When HgNi2AgSc4 in R-3m, #166 is calculated with PBEsol, the computed band gap E_g is 0.0 eV.
We ran MACE-MPA-0 (machine-learned potential) on CrV2WN4 in Cmmm, #65 and found that its isotropic shear modulus μ (Hill approximation) is 71.06 GPa, its VRH-averaged elastic modulus E is 196.4 GPa, its Poisson's ratio ν_H in the Hill approximation is 0.382, its longitudinal wave speed c_L in a polycrystal is 6.358 km s⁻¹, its transverse acoustic velocity v_T in polycrystalline form is 2.780 km s⁻¹ and its Θ_D (elastic) is 451.1 K.